Calculated properties

r²SCAN gives TiSb₂ in Pnma, orthorhombic a formation energy of -0.35 eV per atom. r2SCAN+rVV10 gives TlHgScBr6 in P312 an energy above hull of 50 meV/atom, a cohesive energy of 3.02 eV/atom, a density of 5.14 g/cm³ and a formation energy with spin-orbit coupling of -1.196 eV/atom. r2SCAN+U predicts that CeMoO₄Br in Pc, monoclinic has a gap slope with pressure of -79.4 meV/GPa, a calculated gap slope with log volume of 5.62 eV, a calculated least direct gap slope with log volume of 5.39 eV, a log moment slope with log volume of 0.01 and a hydrostatic bulk modulus of 70.8 GPa. r2SCAN+rVV10 gives Co₂NbTe₃ in P2₁/m, monoclinic a largest spin moment within a sphere of 1.64 μB.